crystal; symmetry; case; functional; result
C10H10Br6IN2P; No. 12; at 3 GPa; r²SCAN+D3(BJ); V/N 13.7 Å³ per atom
AlSe2; No. 1; -; HSE06+D3(BJ); calculated band-gap energy 1.99 eV